DFT results

- Al₄GaIn₂P₇ (Cm), neutral missing In atom (VIn) (site 1 of 2), 28-site supercell, all Δμ = 0 relative to the elemental phases: MACE-MPA-0 (machine-learned potential) defect formation enthalpy ΔHf 2.79 eV
- Ga4N2PAs (Pm), neutral Ga-on-As antisite, 32-atom cell, from the pure elements: DFT (PBEsol) defect formation enthalpy ΔHf 0.93 eV
- InSc₂N₃ (P2/m), neutral missing In atom (VIn), 24-site supercell, all Δμ = 0 relative to the elemental phases: DFT-LDA (remark: doubtful: it includes the strain energy of another functional's geometry) defect formation enthalpy ΔHf 5.19 eV
- Pt5AlSn (P4/mmm), neutral Pt vacancy (11-fold site), 28-atom cell, from the pure elements: vdW-DF-cx (remark: doubtful: it includes the strain energy of another functional's geometry) defect formation enthalpy ΔHf 1.50 eV
- InSc₂Y₃N₆ (P4mm), neutral missing Y atom (VY) (site 2 of 3), 48-site supercell, all Δμ = 0 relative to the elemental phases: DFT (r2SCAN) defect formation enthalpy ΔHf 9.12 eV
- Bi₄Y₅S (I4/m), neutral missing Bi atom (VBi), 30-site supercell, all Δμ = 0 relative to the elemental phases: DFT (r2SCAN) defect formation enthalpy ΔHf 3.27 eV
- GaYSr (P4/nmm), neutral H at an interstitial site (Hᵢ), 24-site supercell, all Δμ = 0 relative to the elemental phases: DFT (PBEsol) defect formation enthalpy ΔHf -0.45 eV
- Ra2IrNiO6 (Fm-3m), neutral O vacancy, 30-atom cell, from the pure elements: N12 (remark: doubtful: it includes the strain energy of another functional's geometry) defect formation enthalpy ΔHf 3.17 eV
- ZnCs₂F₅ (P4/mmm), neutral missing F atom (VF) (5-fold site), 32-site supercell, all Δμ = 0 relative to the elemental phases: WC (remark: doubtful: it includes the strain energy of another functional's geometry) defect formation enthalpy ΔHf 0.45 eV
- Au₃Mg₄Ge (P4/mmm), neutral antisite Ge on the Mg sublattice (GeMg) (next to 8 Au and 6 Mg), 32-site supercell, all Δμ = 0 relative to the elemental phases: DFT (PBEsol) defect formation enthalpy ΔHf 1.37 eV
- Au₂Ba₅O₈ (I4/mmm), neutral missing O atom (VO), 30-site supercell, all Δμ = 0 relative to the elemental phases: DFT (PBEsol) defect formation enthalpy ΔHf 2.48 eV
- AuSr₆N (C2/m), neutral missing N atom (VN), 32-site supercell, all Δμ = 0 relative to the elemental phases: hybrid DFT (HSE06) (remark: doubtful: it includes the strain energy of another functional's geometry) defect formation enthalpy ΔHf 1.24 eV